monoclinic La2Y2ON3 (space group Pm) by SevenNet-l3i5 (machine-learned potential) -> energy of formation -1.92 eV/atom
rhombohedral NiMo3Ta2 (space group R-3m) by MACE-MPA-0 (machine-learned potential) -> energy of formation -0.01 eV/atom
CaFe2Al3 (space group P4/mmm) by HSE06 -> energy of formation -0.15 eV/atom
orthorhombic Cu3WMo2Ti3Hf3 (space group Imm2) by HSE06 -> energy of formation 0.02 eV/atom
HfZr3Pd2 (space group P4mm) by r2SCAN+D3(BJ)-ATM -> energy of formation -0.51 eV/atom
BaBTe3 (space group P1) by AM05 (remark: doubtful: it includes the strain energy of another functional's geometry) -> energy of formation -0.48 eV/atom
monoclinic MoVGe4 (space group C2/m) by GAM -> energy of formation -0.38 eV/atom
LaO (space group Fddd) by PBEsol -> energy of formation -2.84 eV/atom
Ba2Pt3 (space group P-3m1) by LDA -> energy of formation -0.55 eV/atom
cubic TiNi4Ge3 (space group Im-3m) by HSE06 -> energy of formation -0.27 eV/atom
rhombohedral Ir2Nb3V3 (space group R32) by HSE06 (remark: doubtful: it includes the strain energy of another functional's geometry) -> energy of formation -0.54 eV/atom
orthorhombic Ga2AlZn3Ir6 (space group Immm) by MS-B86bl -> energy of formation -0.41 eV/atom
Ba5MgS6 (space group C2/m) by r2SCAN+D3(BJ)-ATM -> energy of formation -2.28 eV/atom
cubic Ti2C by r2SCAN+SOC -> energy of formation -0.80 eV/atom
rhombohedral Sn3Si11 (space group R3m) by AM05 (remark: doubtful: it includes the strain energy of another functional's geometry) -> energy of formation 0.13 eV/atom
monoclinic TiHf2S5Se (space group Cm) by PBEsol (remark: doubtful: it includes the strain energy of another functional's geometry) -> energy of formation -1.47 eV/atom
monoclinic Ga2SSeTe (space group Cm) by PET-OMat-S+D3(BJ) (machine-learned potential) -> energy of formation -0.50 eV/atom
orthorhombic RhIr2Ta3Zr6 (space group Cmmm) by BEEF-vdW -> energy of formation -0.41 eV/atom
hexagonal ZnY3Mg3Si2 (space group P-62m) by HSE06 (remark: doubtful: it includes the strain energy of another functional's geometry) -> energy of formation -0.58 eV/atom
orthorhombic Sn2Ba3O7 (space group Cmmm) by PBEsol -> energy of formation -2.31 eV/atom
BiSb3O2Se4 (space group Cm) by r2SCAN+D3(BJ)-ATM (remark: doubtful: it includes the strain energy of another functional's geometry) -> energy of formation -0.57 eV/atom
monoclinic Nb3ZrTa8 (space group C2/m) by HSE06 -> energy of formation 0.05 eV/atom
monoclinic ZnCu2GeSe2S2 (space group C2) by r2SCAN+rVV10 -> energy of formation -0.52 eV/atom
LiInP (space group P-3m1) by PBEsol -> energy of formation -0.42 eV/atom
tetragonal ZnBa4 (space group I4/mmm) by MS-PBEl (remark: doubtful: it includes the strain energy of another functional's geometry) -> energy of formation -0.01 eV/atom
trigonal Zr2SSeTe2 (space group P3m1) by r²SCAN (remark: doubtful: it includes the strain energy of another functional's geometry) -> energy of formation -1.36 eV/atom
ilmenite-type TiZnO3 by GAM -> energy of formation -2.06 eV/atom; vs observed: formation enthalpy -309.1 kcal/mol (298 K)
tetragonal Ni3PdGe2 (space group P4mm) by r²SCAN -> energy of formation -0.31 eV/atom
PtGeSe (space group Pca21) by rev-vdW-DF2 -> energy of formation -0.54 eV/atom
Ga7As6P (space group I-4m2) by PET-MAD-S 1.6+D3(BJ) (machine-learned potential) -> energy of formation -0.45 eV/atom
CuRh3 (space group P4/mmm) by PBEsol -> energy of formation 0.05 eV/atom
tetragonal PtRh2Ti3 (space group P4/mmm) by rev-vdW-DF2 -> energy of formation -0.79 eV/atom